At the optB88-vdW//rev-vdW-DF2 level, CH$_2$OH* on F-precovered Mo(110), 7.1 F nm⁻² (supercell area of 1.12 nm²) (remark: the same calculation in rev-vdW-DF2 missed its lab check on clean surfaces; the layer rearranges into a higher form than its reference, and a lower one may exist) shows a reaction energy to form it from the gases CH$_4$, H$_2$O and H$_2$ of 0.88 eV and a change in E$_{ads}$ with respect to the pristine surface (positive = less strongly bound) of 0.40 eV.
At the RPBE//rev-vdW-DF2 level, CH$_2$NC(CH$_3$)NC/δ-Ni$_2$Si(100) (Ni-terminated, axes b < a < c) (remark: the same calculation in rev-vdW-DF2 missed its lab check) shows a reaction energy to form it from the gases CH$_4$, NH$_3$ and H$_2$ of 7.31 eV.
According to HSE06, one absorbed water molecule (undissociated or split into a hydroxyl pair) in amorphous InGaZnO$_4$ at a reduced mass density of 5.53 g/cm³ (at a site beside a void where it rests at charge 0 as two hydroxyls, with O bonded to In at 2.11 Å, In at 2.16 Å, and O bonded to Ga at 1.89 Å, Zn at 2.02 Å, Fermi level at the conduction band minimum, against water vapour) (remark: a learned potential made the glass; not checked against measurements, and a related check on crystals missed; without dispersion; one site in one model) has a defect formation energy, q = 0 of -1.34 eV.
According to optB88-vdW//rev-vdW-DF2, Ru(CO)* on N-precovered Ru(0001), 3.9 N nm⁻² (supercell area of 1.02 nm²) (remark: the same calculation in rev-vdW-DF2 missed its lab check on clean surfaces; the search may have missed a lower arrangement of the layer) has an E$_f$ (vs. Ru(s), CH$_4$(g), H$_2$O(g), H$_2$(g)) of 2.48 eV and a change in E$_{ads}$ with respect to the pristine surface (positive = less strongly bound) of 0.36 eV.